Calculated properties

DFT-r2SCAN predicts that Sr2Sc2O5 (Ima2) has a magnetization M of 0.00 μ_B/atom.

r2SCAN+U predicts that Cs4Na2Cu4CoAlF24 (P1) has a magnetization M of 0.11 μ_B/atom.

r2SCAN+rVV10 predicts that Zr2O3(NO3)2 (C2/m) has a magnetization M of 0.00 μ_B/atom.

r2SCAN+rVV10 gives Ga2Sn2O7(N2O) (P2_1) a magnetization M of 0.00 μ_B/atom.

r2SCAN+rVV10 gives SnSiF (P-1) a magnetization M of 0.00 μ_B/atom.

DFT-r2SCAN predicts that Ge2NbO6 (Cmcm) has a magnetization M of 0.00 μ_B/atom.

DFT-r2SCAN gives CsRe4O12 (Im-3m) a magnetization M of 0.00 μ_B/atom.

r2SCAN+rVV10 gives Cu2MnWTe5 (C2) (remark: the magnetic order is undecided) a magnetization M of 0.40 μ_B/atom.